First-principles data

According to r2SCAN+rVV10, La2PS in R-3m has a principal component of the electric field gradient at the lanthanum site of 0.63 ×10²¹ V/m², an asymmetry parameter η of the La EFG tensor of 0.00, a magnitude of CQ(La) of 3.15 MHz, a highest La NQR frequency of 0.676 MHz, a principal component of the electric field gradient at the phosphorus site of 0.49 ×10²¹ V/m² and an asymmetry parameter η of the P EFG tensor of 0.00.
At the r2SCAN+rVV10 level, C27H28AsI2PPd in No. 1 shows a principal component of the electric field gradient at the arsenic site of -9.81 ×10²¹ V/m², an asymmetry parameter η of the As EFG tensor of 0.60, a magnitude of CQ(As) of 73.8 MHz, a highest As NQR frequency of 39.1 MHz, a principal component of the electric field gradient at the phosphorus site of -5.28 ×10²¹ V/m² and an asymmetry parameter η of the P EFG tensor of 0.10.
According to r2SCAN+rVV10, Ca5P2 in C2/c has a principal component of the electric field gradient at the phosphorus site of -1.97 ×10²¹ V/m² and an asymmetry parameter η of the P EFG tensor of 0.75.
According to r²SCAN, YRhAl11 in No. 12 has a principal component of the electric field gradient at the yttrium site of -1.86 ×10²¹ V/m², an asymmetry parameter η of the Y EFG tensor of 0.30, a principal component of the electric field gradient at the rhodium site of -0.91 ×10²¹ V/m² and an asymmetry parameter η of the Rh EFG tensor of 0.98.
At the r²SCAN level, LaNiCuIn5 in No. 44 shows a principal component of the electric field gradient at the lanthanum site of 7.49 ×10²¹ V/m², an asymmetry parameter η of the La EFG tensor of 0.28, a magnitude of CQ(La) of 37.3 MHz, a highest La NQR frequency of 7.93 MHz, a principal component of the electric field gradient at the nickel site of -0.35 ×10²¹ V/m² and an asymmetry parameter η of the Ni EFG tensor of 0.36.
According to r²SCAN, Ca2Rh5Ga2Sb in No. 127 has a principal component of the electric field gradient at the calcium site of -2.23 ×10²¹ V/m², an asymmetry parameter η of the Ca EFG tensor of 0.28, a magnitude of CQ(Ca) of 2.20 MHz, a highest Ca NQR frequency of 0.468 MHz, a principal component of the electric field gradient at the gallium site of -4.34 ×10²¹ V/m² and an asymmetry parameter η of the Ga EFG tensor of 0.15.
According to r²SCAN, CaTeO3 in Pnma has a principal component of the electric field gradient at the calcium site of 1.92 ×10²¹ V/m², an asymmetry parameter η of the Ca EFG tensor of 0.49, a magnitude of CQ(Ca) of 1.89 MHz, a highest Ca NQR frequency of 0.395 MHz, a principal component of the electric field gradient at the tellurium site of -44.0 ×10²¹ V/m² and an asymmetry parameter η of the Te EFG tensor of 0.18.
At the r2SCAN+rVV10 level, CsNaPbCl6 in No. 149 shows a principal component of the electric field gradient at the cesium site of -5.06 ×10²¹ V/m², an asymmetry parameter η of the Cs EFG tensor of 0.00, a magnitude of CQ(Cs) of 0.419 MHz, a highest Cs NQR frequency of 0.090 MHz, a principal component of the electric field gradient at the sodium site of 0.23 ×10²¹ V/m² and an asymmetry parameter η of the Na EFG tensor of 0.00.